DFT results

HSE predicts that rhombohedral silver rhodium sulfide (AgRhS2) (R-3m) has a computed band gap of 1.74 eV.